Calculated properties

According to DD-RSH-CAM, a Vac_O center in monoclinic wolframite NbScO4 (site 4g at 0.28 0.39 0.06) (remark: further charges may be stable) has an emission width at 300 K (hole capture at charge +1) of 0.71 eV.